Calculated properties

At the DFT-r2SCAN level, CsK2Cu3As2 in R-3m (pressure: 2 GPa) (remark: without LO-TO splitting) shows a highest phonon wavenumber at q = 0 (without LO–TO splitting) of 302 cm^-1.
According to DFT-PBEsol, Ba2SrSc in P4mm (remark: without LO-TO splitting) has a highest phonon wavenumber at q = 0 (without LO–TO splitting) of 149 cm^-1.
At the DFT-PBEsol level, skutterudite IrSb3 (-1.6% equibiaxial strain in (111)) (remark: without LO-TO splitting) shows a highest phonon wavenumber at q = 0 (without LO–TO splitting) of 223 cm^-1.
At the PET-OMat-S (machine-learned potential) level, HgIn4Sb4S in R3m (remark: without LO-TO splitting) shows a highest phonon wavenumber at q = 0 (without LO–TO splitting) of 276 cm^-1.
According to r²SCAN+D3(BJ)-ATM, Rb2LuScS4 in P2/m (remark: without LO-TO splitting) has a highest phonon wavenumber at q = 0 (without LO–TO splitting) of 298 cm^-1.
According to DFT-PBEsol, MgSe in R3m (+1% uniaxial strain along [1-100]) (remark: without LO-TO splitting) has a highest phonon wavenumber at q = 0 (without LO–TO splitting) of 305 cm^-1.
According to GFN1-xTB (tight binding), In5AlP6 in P3m1 (remark: without LO-TO splitting) has a highest phonon wavenumber at q = 0 (without LO–TO splitting) of 376 cm^-1.
According to DFT-HSE06, A15 V3Ga in Pm-3n (+1.5% biaxial strain in the (001) plane) (remark: without LO-TO splitting) has a highest phonon wavenumber at q = 0 (without LO–TO splitting) of 269 cm^-1.